DFT results

Q: What does r²SCAN give for a (11-20) film of TaNbC (about 9 Å thick)?
A: The work function is 3.45 eV.

As measured, TaB2 (P6/mmm) has a work function of 4.09 eV (298 K).
Q: What does rSCAN give for the (11-20) surface of AlB2-type TaB2 (P6/mmm) (6.2 Å film)?
A: The work function is 4.94 eV.

Q: What does r²SCAN give for Pd₂SiGe(010) surface (Pmc2₁) (6.2 Å film)?
A: The work function is 4.27 eV.

Q: What does GGA-PBE give for a (112̄0) surface slab of manganese antimonide (about 8 Å thick, with Pt for the outermost Mn)?
A: The work function is 4.85 eV.

Task: estimate the r²SCAN result for HfZrSi₂(010) surface (Pmc2₁) (10.5 Å film).
Answer: work function 3.90 eV

Q: What does PW91 give for B₂NP(112̄0) surface (R3m) (10.1 Å film)?
A: The work function is 4.64 eV.

Task: estimate the r²SCAN result for a (111) surface slab of nickel disilicide (about 9 Å thick).
Answer: work function 4.57 eV

Q: What does GGA-PBE give for TiNiCu(110) surface (I4mm) (4.4 Å film)?
A: The work function is 4.32 eV.

Q: What does GGA-PBEsol give for CoPt₂Ni(110) surface (Pmmm) (8.7 Å film)?
A: The work function is 5.38 eV.

Task: estimate the GGA-PBE result for the (11-20) surface of Si2CGe (R3m) (8.3 Å film).
Answer: work function 4.38 eV

Task: estimate the r²SCAN result for the (100) surface of PtNiAl2 (P21) (4.7 Å film).
Answer: work function 4.68 eV

Task: estimate the GGA-PBE result for AgAl(112̄0) surface (P6̄m2) (8.8 Å film).
Answer: work function 4.11 eV